Simulation summary

interstitial O at the (112)[1-10] symmetric tilt grain boundary in C11b MoSi2, 1.22 solute atoms per nm²; PBEsol (remark: not checked against measurements); energy of segregation from the same kind of site in bulk MoSi2 to the most stable site (negative if bound): -1.81 eV